Crystal & Space group & System & Theory & Remark & Result \\
\hline
Nb$_{4}$VCrC$_{2}$N$_{4}$ & #8 & (100) plane strained biaxially by +1.5% & r2SCAN meta-GGA & - & electronic DOS in a window of about ±0.4 eV centered on the Fermi energy 0.379 states/eV per atom; strain energy E$_{s}$ 9.663 meV per atom; half-trace of the in-plane stress tensor (compression negative) 9.943 GPa \\
AuNi2 & I4/mmm & - & r2SCAN meta-GGA & - & electronic DOS in a window of about ±0.4 eV centered on the Fermi energy 0.945 states/eV per atom; electron spin polarization in an energy window around E$_{F}$ -67.42 %; frequency of the highest optical mode at Γ in the computed cell 257.3 cm⁻¹; maximum atom-resolved spin moment 0.750 Bohr magnetons \\
BaSrLaCa$_{3}$ & #139 & - & mBEEF & - & electronic DOS in a window of about ±0.4 eV centered on the Fermi energy 1.488 states/eV per atom \\
Pb2SiGeC2 & P3m1 & - & DFT-LDA & - & electronic DOS in a window of about ±0.4 eV centered on the Fermi energy 0.251 states/eV per atom; frequency of the highest optical mode at Γ in the computed cell 680.6 cm⁻¹ \\
Ag$_{8}$CuNi & #65 & - & r2SCAN meta-GGA & - & electronic DOS in a window of about ±0.4 eV centered on the Fermi energy 0.347 states/eV per atom; Hill shear modulus 35.43 GPa; E$_{VRH}$ 96.33 GPa; frequency of the highest optical mode at Γ in the computed cell 200.4 cm⁻¹; excess enthalpy over a mechanical mixture of I4/mmm Ag$_{4}$Cu and I4/mmm Ag$_{4}$Ni -4.730 meV per atom; Poisson's ratio from the Hill-averaged bulk and shear moduli 0.360 \\
RuSn$_{2}$ & #140 & - & DFT-LDA & - & electronic DOS in a window of about ±0.4 eV centered on the Fermi energy 0.665 states/eV per atom \\
TaV & #129 & m/n superlattice, m = 4, n = 4 & HSE06 hybrid DFT & - & electronic DOS in a window of about ±0.4 eV centered on the Fermi energy 1.022 states/eV per atom \\
BaAu2AlGe & F222 & - & MS-PBEl & - & electronic DOS in a window of about ±0.4 eV centered on the Fermi energy 0.435 states/eV per atom \\
LaCr$_{2}$Si$_{2}$C & #123 & - & MN15-L & - & electronic DOS in a window of about ±0.4 eV centered on the Fermi energy 0.572 states/eV per atom \\
Ca$_{4}$YScTe$_{6}$ & #12 & - & r2SCAN meta-GGA & - & electronic DOS in a window of about ±0.4 eV centered on the Fermi energy 0.444 states/eV per atom \\
ZrTiGe & #129 & - & DFT (PBEsol) & - & electronic DOS in a window of about ±0.4 eV centered on the Fermi energy 0.821 states/eV per atom \\
ZrTa$_{2}$Rh$_{9}$ & #164 & -2% strain applied along the [11-20] axis & r²SCAN+SOC & - & electronic DOS in a window of about ±0.4 eV centered on the Fermi energy 0.628 states/eV per atom \\
SiC$_{2}$As$_{4}$ & #224 & - & DFT-LDA & - & electronic DOS in a window of about ±0.4 eV centered on the Fermi energy 0.746 states/eV per atom \\
La2YFeRu2Si6 & C2 & - & DFT-LDA & - & electronic DOS in a window of about ±0.4 eV centered on the Fermi energy 0.647 states/eV per atom \\
Ni$_{4}$NbWAl$_{6}$ & #12 & fixed Ti$_{4}$NbWAl$_{6}$ cell & r2SCAN meta-GGA & doubtful: the average over energy may be far from the value at the Fermi level itself, and can even change the other way & electronic DOS in a window of about ±0.4 eV centered on the Fermi energy 0.611 states/eV per atom \\
WC-type tungsten mononitride & - & - & HSE06 hybrid DFT & - & electronic DOS in a window of about ±0.4 eV centered on the Fermi energy 0.378 states/eV per atom \\